Calculated properties

1. iron nickel germanide (Fe₄Ni₁₅Ge) (Cm), (001) facet: RPBE (remark: on the second side of (001), C next to Ni, O to Fe and Ni) final-state energy EFS for CO₂ dissociation (adjacent fragments, RPBE) 0.09 eV
2. NaNi34Zn23GaGe5 (Amm2), (100) surface: RPBE (remark: on the NaNi4ZnGaGe side of (100), C next to Ni, O to Ga, Na and Ni) final-state energy EFS for CO₂ dissociation (adjacent fragments, RPBE) -0.22 eV
3. cubic spinel cadmium chromite, (100) facet: RPBE (remark: on (100), C next to Cd, O to Cr) final-state energy EFS for CO₂ dissociation (adjacent fragments, RPBE) 1.17 eV